DFT results

Formula  Symmetry  System  Functional  Remark  Einstein wavenumber ν̃_E in the stiffest direction with the remaining atoms held fixed [cm-1]  Einstein-oscillator wavenumber ν̃_E for one atom vibrating along its second-stiffest axis in an otherwise rigid lattice [cm-1]  Lowest principal Einstein frequency of the atom with the rest of the lattice held fixed [cm-1]
ordered Hf₀.₅Zr₀.₅O₂  Pc, no. 7  carbon-on-oxygen substitution complexed with an yttrium-on-hafnium substitution, polar orthorhombic phase, Hf and Zr in alternate (001) planes, charge +1, at a 3-fold site of O, C1 symmetry, atom: the defect's C, with 2 O and 2 Zr as neighbours  r2SCAN  -  869  573  532
α-Al2O3  R-3c  interstitial Al, charge -1, C1 symmetry, atom: the defect's Al, with 3 O and 2 Al as neighbours  r2SCAN  the structure may be metastable in r2SCAN  531  453  427
wurtzite AlN  P63mc  O on N's site next to O on N's site, charge -2, C1 symmetry, atom: the defect's O with the longer distance to its nearest Al, with 3 Al as neighbours  r2SCAN  -  741  584  369
4H-SiC  P63mc  F on C's site next to Sc on Si's site, 4H polytype, charge -1, C1 symmetry, atom: the defect's F, with 1 Si and 1 Sc as neighbours  r2SCAN  -  745  267  172